ordered W0.5Mo0.5S0.5Te1.5 [Pm] | rVV10 | electronic density of states near the Fermi level (within about 0.4 eV) 0.350 states/eV per atom
TiB2 [P-3m1] | DFT (PBEsol) | electronic density of states near the Fermi level (within about 0.4 eV) 0.134 states/eV per atom
rutile WO2 [P42/mnm], S substituting for O, 6.25% S | hybrid DFT (HSE06) (remark: doubtful: the cells may differ in a second way, such as a distortion that only some of them made, so their differences needn't come from the stated change) | electronic density of states near the Fermi level (within about 0.4 eV) 0.186 states/eV per atom
SrZn3 [C2/m], Al-for-Zn substitution (site 3 of 3), substituted fraction x = 1/27 | DFT (PBEsol) | electronic density of states near the Fermi level (within about 0.4 eV) 0.477 states/eV per atom
Ca3PdGa3Ge2 [P31m], Al substituting for Ge, 1 in 6 | SOGGA | electronic density of states near the Fermi level (within about 0.4 eV) 0.380 states/eV per atom
purple plague (AuAl2) [Fm-3m], Fe substituting for Al, 1 in 16 | DFT (PBEsol) | electronic density of states near the Fermi level (within about 0.4 eV) 0.360 states/eV per atom | spin polarization near the Fermi level -8.76 % | net spin magnetization integrated over the cell 2.711 μ_B | max. atomic spin moment ms 2.875 μ_B
TiSnS2Se2 [Cm], As substituting for S (site 3 of 3), 1 in 12 | HISS | electronic density of states near the Fermi level (within about 0.4 eV) 0.196 states/eV per atom
TiNbMo2Al12 [I4/mmm], neutral Mo antisite on the Al site (next to 8 Al, 2 Nb and 2 Ti), supercell size: 32 atoms | HISS | electronic density of states near the Fermi level (within about 0.4 eV) 0.168 states/eV per atom
Cu4Zn5 [I4/mmm], Hg-for-Zn substitution (next to 6 Cu and 6 Zn), substituted fraction x = 1/15 | DFT (r2SCAN) | electronic density of states near the Fermi level (within about 0.4 eV) 0.224 states/eV per atom
SrCu [Pnma], neutral Cu vacancy (site 2 of 2), 32-atom cell | r2SCAN+SOC | electronic density of states near the Fermi level (within about 0.4 eV) 0.555 states/eV per atom
Pd2In3 [P-3m1], Ti-for-In substitution (6-fold site), substituted fraction x = 1/18 | DFT (PBEsol) | electronic density of states near the Fermi level (within about 0.4 eV) 0.378 states/eV per atom
WAs2 [C2/m], Sn-for-W substitution, doped with 8.33% tin | DFT (r2SCAN) | electronic density of states near the Fermi level (within about 0.4 eV) 0.393 states/eV per atom
YPd3AuB [P6/mmm] | r2SCAN+SOC | electronic density of states near the Fermi level (within about 0.4 eV) 0.371 states/eV per atom
Sc8AgGa2 [C2/m], neutral vacant Ga site, supercell size: 33 atoms | DFT (PBEsol) | electronic density of states near the Fermi level (within about 0.4 eV) 1.301 states/eV per atom
Ba2CuGa3Al4 [P-4m2], neutral vacant Ga site (5-fold site), supercell size: 30 atoms | r2SCAN+rVV10 | electronic density of states near the Fermi level (within about 0.4 eV) 0.347 states/eV per atom
Mn3Al9Ga [Cm], closely spaced dopants | DFT (r2SCAN) | electronic density of states near the Fermi level (within about 0.4 eV) 0.401 states/eV per atom | spin polarization near the Fermi level -16.79 % | net spin magnetization integrated over the cell 10.84 μ_B | max. atomic spin moment ms 2.189 μ_B | pair interaction energy (negative = attractive) -0.030 eV
Pt2AgSe4 [I4_1/amd] | r2SCAN+SOC | electronic density of states near the Fermi level (within about 0.4 eV) 0.471 states/eV per atom
Ca3Zn8In3 [C2/m] | DFT-LDA | electronic density of states near the Fermi level (within about 0.4 eV) 0.389 states/eV per atom
spinel HgCr2Se4, neutral vacant Se site, supercell size: 28 atoms | hybrid DFT (HSE06) | electronic density of states near the Fermi level (within about 0.4 eV) 0.021 states/eV per atom | spin polarization near the Fermi level 92.79 % | net spin magnetization integrated over the cell 24 μ_B | max. atomic spin moment ms 3.222 μ_B
La2Pt3IrSn4 [C222], neutral vacant Sn site (site 1 of 3), supercell size: 30 atoms | hybrid DFT (HSE06) | electronic density of states near the Fermi level (within about 0.4 eV) 0.491 states/eV per atom
Ca2AuCu3Ge4 [P-4m2], In-for-Au substitution, substituted fraction x = 1/4 | DFT (PBEsol) | electronic density of states near the Fermi level (within about 0.4 eV) 0.363 states/eV per atom
NbVC [P3m1] | r2SCAN-L | electronic density of states near the Fermi level (within about 0.4 eV) 0.580 states/eV per atom
ZrV2B2 [I4/mmm] | DFT (r2SCAN) | electronic density of states near the Fermi level (within about 0.4 eV) 0.495 states/eV per atom
La2Pd4BiSb3 [P-4m2] | r2SCAN+D3(BJ)-ATM | electronic density of states near the Fermi level (within about 0.4 eV) 0.399 states/eV per atom
TaNi7 [P-6m2] | hybrid DFT (HSE06) | electronic density of states near the Fermi level (within about 0.4 eV) 0.733 states/eV per atom
Co4Ni2Cu [P3m1] | HISS | electronic density of states near the Fermi level (within about 0.4 eV) 0.289 states/eV per atom | spin polarization near the Fermi level -31.24 % | max. atomic spin moment ms 2.107 μ_B
CoAl3 [P-1], neutral Co antisite on the Al site (site 1 of 7), supercell size: 32 atoms | hybrid DFT (HSE06) | electronic density of states near the Fermi level (within about 0.4 eV) 0.181 states/eV per atom | spin polarization near the Fermi level 2.39 % | net spin magnetization integrated over the cell 3.906 μ_B | max. atomic spin moment ms 1.794 μ_B
Sc2Se [P6_3/mmc], S-for-Se substitution, substituted fraction x = 1/8 | rVV10 | electronic density of states near the Fermi level (within about 0.4 eV) 1.331 states/eV per atom
ScZrRuGa [P4mm], Ti-for-Sc substitution, substituted fraction x = 1/8 | r2SCAN+SOC | electronic density of states near the Fermi level (within about 0.4 eV) 0.407 states/eV per atom
BaAu2In [R-3m], neutral vacant Au site, supercell size: 32 atoms | DFT (PBEsol) | electronic density of states near the Fermi level (within about 0.4 eV) 0.556 states/eV per atom
Pt2S2SeTe [P21/m] | rev-vdW-DF2 | electronic density of states near the Fermi level (within about 0.4 eV) 0.272 states/eV per atom
Pt3Bi2Se2 [I2_13], Br-for-Se substitution, substituted fraction x = 1/8 | r2SCAN+SOC | electronic density of states near the Fermi level (within about 0.4 eV) 0.287 states/eV per atom